First-principles data

Crystal, System, Functional, Charge on the Pt atom from Hirshfeld population analysis (HPA) [e], Hirshfeld charge on the OH ligand [e], net Hirshfeld charge on the coordinated hfac [e]
gaseous Pt(OH)(hfac), name: (hexafluoroacetylacetonato)(hydroxo)platinum, ωB97X-D3(BJ), 0.42, -0.23, -0.19